Sn on In's site beside a vacancy of Se in free-standing monolayer InSe / HSE06 (remark: such sites, shapes and spins missed their lab check) / total spin moment, charge state 0: 1 Bohr magnetons / nearest-neighbour Sn–Se distance in charge state 0: 2.67 angstrom / Sn Bader charge, charge state 0: 0.49 e / total spin moment, charge state -1: 0.0 Bohr magnetons / nearest-neighbour Sn–Se distance in charge state -1: 2.69 angstrom / Sn Bader charge, charge state -1: 0.52 e
oxygen vacancy near the a-HfO2/a-SiO2 interface, 2.7 Å from interface 1 in a-HfO2, coordinated by 3 Hf / HSE06 (remark: one site in one model) / total spin magnetization in charge state +1: 1 Bohr magnetons / minimum hafnium–hafnium separation across the vacancy in the +1 charge state: 3.48 angstrom / largest atomic Hirshfeld spin population, on Hf, charge state +1: 0.27 Bohr magnetons
W substituting for In, with H added, near the a-HfO2/a-In3GaZn2O8 interface, z = 3.0 Å into amorphous In3GaZn2O8, with z = 0 at interface 1 / HSE06 (remark: one site in one model; the passivant doesn't stay bonded at the defect) / total spin magnetization in charge state +3: 1 Bohr magnetons / largest atomic Hirshfeld spin population, on W, charge state +3: 0.74 Bohr magnetons
O vacancy with added H near the interface of SiO2 on the polar faces of 4H-SiC, 0.9 Å inside the amorphous SiO2 layer from interface 1, which it forms with the Si face ((0001)) of 4H-SiC / HSE06 (remark: one site in one model; the passivant doesn't stay bonded at the defect) / total spin magnetization in charge state +2: 1 Bohr magnetons / shortest bond length of the H atom, to O, charge state +2: 1.003 angstrom / partial charge of the hydrogen atom from intrinsic atomic orbitals, charge state +2: 0.41 e / largest atomic Hirshfeld spin population, on Si, charge state +2: 0.56 Bohr magnetons
oxygen vacancy near the a-Al2O3/a-SiO2 interface, 4.7 Å from interface 1 in a-SiO2, coordinated by 2 Si / HSE06 (remark: one site in one model) / total spin magnetization in charge state +2: 0.00 Bohr magnetons / minimum silicon–silicon separation across the vacancy in the +2 charge state: 5.67 angstrom
Si dangling bond (three O back bonds) near the SiO2/Si(001) interface (model 4), z = 3.3 Å into amorphous SiO2, with z = 0 at interface 1 / HSE06 (remark: one site in one model; its depth differs with its charge) / total spin magnetization in charge state +1: 0.00 Bohr magnetons / shortest bond length of the Si atom, to O, charge state +1: 1.579 angstrom / partial charge of the silicon atom from intrinsic atomic orbitals, charge state +1: 1.85 e
near-interface arsenic vacancy at the Al2O3/In0.5Ga0.5As(001) interface with cation termination, Al2O3 on the lower cation-terminated (001) side of In0.5Ga0.5As, interface 2, site 4.8 Å into the In0.5Ga0.5As with a coordination shell of 2 Ga and 2 In / HSE06 (remark: one site in one model; the defect moves or rebonds away from this site) / total spin magnetization in charge state -3: 0.00 Bohr magnetons / smallest Ga-In spacing across the vacancy for defect charge -3: 2.63 angstrom
H_i near the SiO2/Si-strained Si0.75Ge0.25(001) interface, 1.0 Å into the Si0.75Ge0.25 from interface 2, bonded to 1 O at charge +1, bonded to 1 Si at charge -1 / HSE06 (remark: one site in one model; its depth differs with its charge) / total spin magnetization in charge state -1: 0.00 Bohr magnetons / shortest bond length of the H atom, to Si, charge state -1: 1.552 angstrom / partial charge of the hydrogen atom from intrinsic atomic orbitals, charge state -1: -0.21 e
substrate-free 1L black phosphorus (phosphorene) with one adsorbed Co atom / HSE06 (remark: the same atoms are lower as another defect; such sites, shapes and spins missed their lab check) / total spin moment, charge state +1: 2 Bohr magnetons / nearest-neighbour Co–P distance in charge state +1: 2.26 angstrom / Co height above the top atomic layer in charge state +1: 1.20 angstrom / Co Bader charge, charge state +1: 0.54 e / total spin moment, charge state 0: 3 Bohr magnetons / nearest-neighbour Co–P distance in charge state 0: 2.24 angstrom
free-standing h-BN monolayer with one B vacancy and one Ar atom on its surface, at the top of the permeation barrier / HSE06-D3(BJ) on r2SCAN+rVV10 geometries / total magnetic moment: 1 Bohr magnetons / size of the largest atomic moment that opposes the main one (in its PAW sphere): 0.60 μB / size of the largest atomic moment (in its PAW sphere): 0.62 μB / calculated Γ-point band gap (71-atom sheet supercell): 3.68 eV
oxygen vacancy near the Al2O3/GaN(0001) interface, 4.8 Å into amorphous Al2O3 from interface 1 (Ga face, (0001), of GaN), site bonded to 3 Al / HSE06 (remark: one site in one model) / total spin magnetization in charge state 0: 0.00 Bohr magnetons / minimum aluminum–aluminum separation across the vacancy in the 0 charge state: 2.65 angstrom
oxygen-vacancy–nitrogen complex near the interface of an amorphous SiO2 film on amorphous InGaZnO4, z = 0.3 Å into amorphous SiO2, with z = 0 at interface 1 / HSE06 (remark: one site in one model) / total spin magnetization in charge state +2: 1 Bohr magnetons / shortest bond length of the N atom, to O, charge state +2: 1.306 angstrom / partial charge of the nitrogen atom from intrinsic atomic orbitals, charge state +2: -0.50 e / largest atomic Hirshfeld spin population, on O, charge state +2: 0.46 Bohr magnetons
interstitial H near the orthorhombic Hf0.5Zr0.5O2(100)/amorphous SiO2 interface, 4.1 Å into the orthorhombic Hf0.5Zr0.5O2 from interface 2, bonded to 1 O at charge +1, bonded to 1 Hf + 2 Zr at charge -1 / HSE06 (remark: one site in one model) / total spin magnetization in charge state -1: 0.00 Bohr magnetons / shortest bond length of the H atom, to Hf, charge state -1: 1.976 angstrom / partial charge of the hydrogen atom from intrinsic atomic orbitals, charge state -1: -0.25 e
Si2N2O/Si(001) interface with a nearby oxygen vacancy, 2.8 Å from interface 2 in a-Si2N2O, coordinated by 2 Si / HSE06 (remark: one site in one model) / total spin magnetization in charge state 0: 0.00 Bohr magnetons / minimum silicon–silicon separation across the vacancy in the 0 charge state: 2.59 angstrom
Ti on Zr's site in free-standing monolayer 1T-ZrS2 / HSE06 (remark: such sites, shapes and spins missed their lab check) / total spin moment, charge state -1: 1 Bohr magnetons / nearest-neighbour Ti–S distance in charge state -1: 2.49 angstrom / Ti Bader charge, charge state -1: 1.77 e
threefold-coordinated Si atom bonded to two Si and one O near the interface in HfO2 on Si(001) with a nitrided SiO2 interlayer, d = 0.4 Å into Si, interface 1: upper Si(001)/SiO2 / HSE06 (remark: one site in one model) / total spin magnetization in charge state 0: 1 Bohr magnetons / shortest bond length of the Si atom, to O, charge state 0: 1.66 angstrom / partial charge of the silicon atom from intrinsic atomic orbitals, charge state 0: 0.55 e / largest atomic Hirshfeld spin population, on Si, charge state 0: 0.58 Bohr magnetons
interstitial Mo inside the layer in free-standing monolayer MoS2 (2H) under 2% biaxial tension / HSE06 (remark: such sites, shapes and spins missed their lab check) / total spin moment, charge state +1: 1 Bohr magnetons / total spin moment, charge state 0: 0.0 Bohr magnetons / total spin moment, charge state -1: 1 Bohr magnetons
aluminum ad-atom on a free-standing GaSe sheet one layer thick / HSE06 (remark: such sites, shapes and spins missed their lab check) / total spin moment, charge state +2: 1 Bohr magnetons / nearest-neighbour Al–Se distance in charge state +2: 2.52 angstrom / Al height above the top atomic layer in charge state +2: 1.30 angstrom / Al Bader charge, charge state +2: 1.48 e / total spin moment, charge state +1: 0.0 Bohr magnetons / nearest-neighbour Al–Se distance in charge state +1: 2.94 angstrom
single P atom on freestanding pristine 1L h-BN, where it comes down on the surface / r2SCAN+rVV10 / total magnetic moment: 3 Bohr magnetons
Br/graphene (single atom, free-standing sheet, C₆-ring vacancy with its 6 edge atoms replaced by N), at the top of the permeation barrier / HSE06-D3(BJ) on r2SCAN+rVV10 geometries (remark: the spin state depends on the k-mesh) / total magnetic moment: 1.83 Bohr magnetons
h-BN (monolayer, free-standing), defect: Ge_N / HSE06 (remark: such sites, shapes and spins missed their lab check) / total spin moment, charge state +1: 0.0 Bohr magnetons / nearest-neighbour Ge–B distance in charge state +1: 2.07 angstrom / Ge Bader charge, charge state +1: 0.39 e / total spin moment, charge state 0: 1 Bohr magnetons / nearest-neighbour Ge–B distance in charge state 0: 2.00 angstrom / Ge Bader charge, charge state 0: 0.26 e
hydrogen interstitial (H_i) in the vicinity of the interface between HfO2/SiO2 and Si0.75Ge0.25(001) coherently strained to silicon, 0.4 Å into Si0.75Ge0.25 from its (001) underside (interface 4, with SiO2), Si coordination 2 at defect charge +1 and 1 at defect charge -1 / HSE06 (remark: one site in one model) / total spin magnetization in charge state 0: 1 Bohr magnetons / shortest bond length of the H atom, to Si, charge state 0: 1.488 angstrom / partial charge of the hydrogen atom from intrinsic atomic orbitals, charge state 0: -0.15 e / largest atomic Hirshfeld spin population, on Si, charge state 0: 0.45 Bohr magnetons
O_S point defect in unsupported puckered 2D SnS / HSE06 (remark: such sites, shapes and spins missed their lab check) / total spin moment, charge state -2: 0.0 Bohr magnetons / nearest-neighbour O–Sn distance in charge state -2: 2.07 angstrom / O Bader charge, charge state -2: -1.35 e
oxygen-vacancy–nitrogen complex near the interface of an amorphous Al2O3 film on amorphous InGaZnO4, z = 1.5 Å into amorphous InGaZnO4, with z = 0 at interface 1 / HSE06 (remark: one site in one model; the passivant doesn't stay bonded at the defect; the defect moves or rebonds away from this site; its depth differs with its charge) / total spin magnetization in charge state +4: 1 Bohr magnetons / shortest bond length of the N atom, to O, charge state +4: 1.132 angstrom / partial charge of the nitrogen atom from intrinsic atomic orbitals, charge state +4: 0.15 e / largest atomic Hirshfeld spin population, on N, charge state +4: 0.48 Bohr magnetons
Te_S in free-standing monolayer 1T-SnS2 / HSE06 (remark: such sites, shapes and spins missed their lab check) / total spin moment, charge state +2: 0.0 Bohr magnetons / nearest-neighbour Te–S distance in charge state +2: 2.46 angstrom / Te Bader charge, charge state +2: 0.08 e / total spin moment, charge state +1: 1 Bohr magnetons / nearest-neighbour Te–Sn distance in charge state +1: 2.92 angstrom / Te Bader charge, charge state +1: -0.20 e
an O vacancy near the interface of amorphous Al2O3 on amorphous InGaZn4O7, 6.4 Å into the amorphous InGaZn4O7 from interface 1, at a site bonded to 1 Ga + 1 In + 2 Zn / HSE06 (remark: one site in one model) / total spin magnetization in charge state +2: 0.00 Bohr magnetons / minimum zinc–zinc separation across the vacancy in the +2 charge state: 3.23 angstrom
V_O–2H complex near the interface of a-Al2O3 on a-InGa3Zn2O8, z = 2.6 Å into amorphous InGa3Zn2O8, with z = 0 at interface 1 / HSE06 (remark: one site in one model; the passivant doesn't stay bonded at the defect; its depth differs with its charge) / total spin magnetization in charge state +3: 1 Bohr magnetons / largest atomic Hirshfeld spin population, on Zn, charge state +3: 0.21 Bohr magnetons
single W adatom on suspended monolayer 1H (trigonal prismatic) MoS2 with one Mo site occupied by Nb, at the minimum-energy position / r2SCAN+rVV10 (remark: a lower state that displaces an atom of the sheet isn't counted) / net spin moment: 1 Bohr magnetons
Se_S substitutional impurity in unsupported Janus monolayer WSSe with 2H structure / HSE06 (remark: such sites, shapes and spins missed their lab check) / total spin moment, charge state 0: 0.0 Bohr magnetons
interstitial H near the interface of HfO2 on In-terminated InP(001), 1.5 Å into the InP from interface 2, the lower cation-terminated (001) face of InP against HfO2, bonded to 1 P at charge +1, bonded to 1 P at charge -1 / HSE06 (remark: one site in one model; a charge may be bound only by the small cell) / total spin magnetization in charge state 0: 1 Bohr magnetons / shortest bond length of the H atom, to P, charge state 0: 1.408 angstrom / partial charge of the hydrogen atom from intrinsic atomic orbitals, charge state 0: 0.01 e / largest atomic Hirshfeld spin population, on In, charge state 0: 0.25 Bohr magnetons
N vacancy near the interface of Si3N4 on polar GaN surfaces, 1.2 Å into amorphous Si3N4 from interface 1 (Ga face, (0001), of GaN), site bonded to 1 Ga + 2 Si / HSE06 (remark: one site in one model) / total spin magnetization in charge state +2: 1 Bohr magnetons / smallest Si-Ga spacing across the vacancy for defect charge +2: 2.97 angstrom / largest atomic Hirshfeld spin population, on Si, charge state +2: 0.34 Bohr magnetons
Si dangling bond back-bonded to three Si atoms near the interface of a Si(001)/SiO2/Hf0.5Zr0.5O2 stack, in the silicon layer, 0.7 Å away from interface 4 with SiO2, bottom (001) face / HSE06 (remark: one site in one model) / total spin magnetization in charge state +1: 0.00 Bohr magnetons / nearest-neighbour distance of the Si atom (Si–Si), q = +1: 2.281 angstrom / partial charge of the silicon atom from intrinsic atomic orbitals, charge state +1: 0.21 e